Q: What does r²SCAN give for Sm3WO6(BO3) [No. 173]?
A: The shear modulus is 63.6 GPa, the Young's modulus is 165 GPa, the Poisson ratio is 0.30, the density is 7.50 g/cm³, the hydrostatic bulk modulus is 139 GPa and the universal anisotropy index is 0.03.

Task: estimate the r²SCAN result for La2Ir4AgGe3 [No. 115].
Answer: reflectance (450 nm) 51 %, reflectance (550 nm) 48 %, reflectance (633 nm) 54 % and reflectance (650 nm) 55 %

Q: What does r²SCAN give for Fe2CoPt3 [Cmmm]?
A: The resistivity times mean free path along worst axis is 12.2 ×10⁻¹⁶ Ω m² and the spin polarisation of current is 60 %.

Q: What does r2SCAN+U+rVV10 give for CsSrCo2Br8 [No. 2]?
A: The electron density of states mass is 11 m_e, the effective density of conduction states at 300 K is 9.1e+20 per cm³, the distance to the next conduction band of its spin is 2.54 eV, the hole mass is 8.1 m_e, the hole density of states mass is 9.2 m_e and the effective density of valence states at 300 K is 7e+20 per cm³.

Q: What does r²SCAN give for Ta3Mn2Ru [No. 123]?
A: The nearest neighbours (Ta–Mn) is 2.62 Å and the nearest neighbours (Ta–Ru) is 2.73 Å.

Task: estimate the r²SCAN result for Mo2Ru5AlB2 [No. 127].
Answer: unscreened plasma energy of free electrons 3.19 eV, least unscreened plasma energy over polarisations 1.51 eV, sunlight absorbed by an opaque piece 41 %, daylight through a 10 nm film 14 %, width of hyperbolic range 0.00 eV and mean interband ε2 from 800 to 2500 nm 33

Task: estimate the r²SCAN result for Bi25GaO39 [No. 1].
Answer: electron effective mass 0.94 m_e

Task: estimate the r2SCAN shifted to the HSE06 gap result for CaY2PdO6 [No. 14].
Answer: onset of direct absorption at 1 per μm 3.69 eV, theoretical onset above band gap 0.16 eV, onset of direct absorption at 10 per μm 3.96 eV, direct absorption at 589 nm 0.00 per μm and efficiency of an ideal solar cell 0.5 μm thick by direct absorption 0.6 %

Task: estimate the r2SCAN+rVV10 result for Sc5GeBi4 [No. 87].
Answer: nearest neighbours (Sc–Ge) 2.75 Å and nearest neighbours (Sc–Bi) 2.96 Å

Q: What does r2SCAN shifted to the HSE06 gap give for LiZr2(PO4)3 [R-3c]?
A: The onset of direct absorption at 1 per μm is 6.53 eV, the theoretical onset above band gap is 0.39 eV, the onset of direct absorption at 10 per μm is 6.67 eV, the direct absorption at 589 nm is 0.00 per μm and the efficiency of an ideal solar cell 0.5 μm thick by direct absorption is 0.0 %.

Task: estimate the HSE06 result for KCdGeAs2 [No. 2].
Answer: theoretical band gap 1.33 eV

Task: estimate the r2SCAN shifted to the HSE06 gap result for Ba2IrO4 [No. 14].
Answer: theoretical onset above band gap 0.02 eV, onset of direct absorption at 10 per μm 2.89 eV, direct absorption at 589 nm 0.00 per μm and efficiency of an ideal solar cell 0.5 μm thick by direct absorption 14.7 %

Q: What does r²SCAN give for ThSiSe [No. 139]?
A: The band centre from the Fermi level (filled shells, Se 4p) is -3.62 eV.

Task: estimate the r2SCAN+rVV10 result for CsAuSe2 [Cmcm].
Answer: mean Bader charge (Cs) 0.83 e, mean Bader charge (Au) 0.10 e and mean Bader charge (Se) -0.46 e

Task: estimate the r²SCAN result for LiLuCu2F8 [No. 97].
Answer: distance to the next valence band of its spin 0.00 eV

Task: estimate the r2SCAN+rVV10 result for MnIn2AlSe6 [C2/c].
Answer: site moments (Mn) 3.90 μB

Task: estimate the r2SCAN+rVV10 result for C3H7O5P [No. 14].
Answer: electron mass (along b) 2.0 m_e

Q: What does r²SCAN give for AgC2N5 [No. 14]?
A: The electron mass (along b) is 7.7 m_e, the electron mass (at 4° from a) is 8.9 m_e and the electron mass (at 4° from the normal to the ab plane) is 15 m_e.

Task: estimate the HSE06 result for RbTaTeO6 [No. 74].
Answer: theoretical band gap 4.11 eV

Task: estimate the r2SCAN+rVV10 result for Na2Pb3PuSe6 [C2/m].
Answer: energy above hull 8 meV/atom, cohesive energy 3.72 eV/atom and density 7.04 g/cm³

Q: What does HSE06 give for NaCO2Br [C2/m]?
A: The theoretical band gap is 5.30 eV.

Task: estimate the r²SCAN result for Y2Ni16Ga [R3m].
Answer: theoretical band gap 0.00 eV

Q: What does r²SCAN give for PdIn3 [No. 62]?
A: The interband ε2 (0.5 eV) is 83, the interband ε2 (0.75 eV) is 72, the interband ε2 (1 eV) is 59, the interband ε2 (1.25 eV) is 52, the interband ε2 (1.5 eV) is 42 and the interband ε2 (2 eV) is 27.

Q: What does r²SCAN give for Ba4AlNbO8 [No. 65]?
A: The hole mass (along a) is 0.98 m_e, the hole mass (along c) is 1.4 m_e and the hole mass (along b) is 9.6 m_e.